Boltzmann equation in r2SCAN predicts that TlHoTe4 (#125) has a fractional contribution of intermode tunnelling to κph at T = 300 K from the phonon Boltzmann equation in r2SCAN of 17.12 %, a r2SCAN Boltzmann-transport lattice thermal conductivity anisotropy (highest/lowest direction) at 300 K of 3.01, a κ_lat along the lowest-conductivity axis (T = 300 K, BTE, r²SCAN) of 0.26 W/mK, a r2SCAN Boltzmann-equation mean phonon linewidth relative to frequency at 300 K of 4.06 % and a lattice thermal conductivity (κxx + κyy + κzz)/3 at 300 K in r2SCAN of 0.60 W/mK.